Simulation summary

With harmonic transition-state theory on rev-vdW-DF2, we obtain for the dissociation of adsorbed MoOBr$_{2}$ into adsorbed MoBr$_{2}$ and O on Mo/N-terminated β-Mo$_{2}$N(001) (remark: this method missed its lab check on barriers) a log₁₀ of the forward rate constant k$_{f}$ (s⁻¹) at 200 °C of 4.1, a log₁₀ of the forward rate constant k$_{f}$ (s⁻¹) at 300 °C of 5.7, a log₁₀ of the forward rate constant k$_{f}$ (s⁻¹) at 400 °C of 6.7 and a log10 k$_{b}$ (s⁻¹ per site, unit coverages) at 300 °C of 7.4.